First-principles data

Within r²SCAN+D3(BJ), C5H10CdN4O4S2 (P212121) (remark: doubtful) is found to have a me* of 4.07 m_e. SiO₂ (P1, no. 1) ([100] axis strained uniaxially by -1%) was studied in hybrid DFT (HSE06), where its me* equals 0.58 m_e. Experiment gives SiO2 (amorphous) an electron mass of 0.5 m_e (film, tunnelling effective mass, thermally grown thin oxide, Fowler-Nordheim tunnelling). alpha-O (C2/m, no. 12) (-3% (100) biaxial strain) was studied in DFT (LDA), where its me* equals 2.19 m_e. C32H22Br2O2 (P-1) was studied in TASK (remark: doubtful), where its me* equals 3.72 m_e. Within DFT (r2SCAN), Pb₂MgSSe₂ (I4mm, no. 107) is found to have a me* of 0.26 m_e. Al2Ga4SbPAs4 (Cm) was studied in PBEsol+D3(BJ), where its me* equals 0.06 m_e. demicheleite-(Br) (BiSBr) (Pnma) (+1.2% biaxial strain in the (010) plane) was studied in r²SCAN+D3(BJ), where its me* equals 0.43 m_e. ScInAlN₃ (P3m1, no. 156) ([0001] axis strained uniaxially by -1.2%) was studied in DFT (PBEsol), where its me* equals 0.26 m_e. A sheet of Sn2SeTe (+2.4% biaxial strain in its plane) was studied in DFT (PBEsol), where its me* equals 0.12 m_e. Within r²SCAN-L, C₈H₆N₂O₂S₄ (P1̄, no. 2) (under 1 GPa pressure) is found to have a me* of 0.99 m_e. Ca₃GeSe₄ (P4/mmm, no. 123) was studied in DFT (r2SCAN), where its me* equals 0.17 m_e. Zn₃MnO₄ (Pmmm, no. 47) was studied in hybrid DFT (HSE06), where its me* equals 0.24 m_e. Within DFT (r2SCAN), K₃Ba₆Bi₂SbO₃ (C2/m, no. 12) is found to have a me* of 0.16 m_e. Within DFT (PBEsol), Sr2Ge3S8 (C2/m) is found to have a me* of 0.74 m_e. C₁₂H₁₀Cl₂HgN₂O₄ (P1̄, no. 2) was studied in HSE06+D3(BJ), where its me* equals 6.05 m_e. Within r²SCAN+D3(BJ), C₂N₂O₆S₂ (C2/c, no. 15) (under 6 GPa pressure) is found to have a me* of 2.73 m_e. Within PBEsol+D3(BJ), KLiTlAs (R3m, no. 160) is found to have a me* of 0.29 m_e. Within HLE16, Ca₂Al₂Se₅ (P3̄m1, no. 164) is found to have a me* of 0.29 m_e. C₂₄H₁₆ (P2₁, no. 4) (under 4 GPa pressure) was studied in r²SCAN+D3(BJ), where its me* equals 1.70 m_e. WMoAs2Br2 (P3m1) (-2% biaxial strain in the (0001) plane) was studied in TASK, where its me* equals 0.50 m_e. Within DFT (PBEsol), CsTiSe2 (C2/c) (-1% biaxial strain in the (100) plane) (remark: doubtful: the gap is so narrow that the bands may be inverted) is found to have a me* of 2.01 m_e. Li₂HgSiSe₄ (Aem2, no. 39) was studied in DFT (r2SCAN), where its me* equals 0.28 m_e. AgGaO2 (Pna21) was studied in DFT (r2SCAN), where its me* equals 0.23 m_e. Within DFT (PBEsol), Be₈CoIrAl₂ (P4̄m2, no. 115) (under 1.5 GPa pressure) (remark: doubtful) is found to have a me* of 0.38 m_e. Na₂Ni₃O₄ (Immm, no. 71) was studied in DFT (r2SCAN) (remark: doubtful), where its me* equals 3.33 m_e. Within DFT (LDA), In₅GaSe₆ (Cm, no. 8) is found to have a me* of 0.07 m_e. Within rVV10, C10H10O4Te2 (P-1) (at 1.5 GPa) (remark: doubtful: the cell isn't fully relaxed) is found to have a me* of 1.67 m_e. Within rev-vdW-DF2, C₃H₅NTe₂ (P1̄, no. 2) (remark: doubtful) is found to have a me* of 1.18 m_e. Within hybrid DFT (HSE06), BeO (P42/mnm) (-1% uniaxial strain along [100]) is found to have a me* of 0.58 m_e. Within r²SCAN+rVV10, RaSrSTe (R3m) (on the lattice of BaSrSTe) is found to have a me* of 0.40 m_e. Within DFT (r2SCAN), RbHgNO₃Cl₂ (P6₃/mmc, no. 194) (fixed CsHgNO₃Cl₂ cell) is found to have a me* of 1.05 m_e. Cs₃H₂F (Cmmm, no. 65) was studied in WC, where its me* equals 0.43 m_e.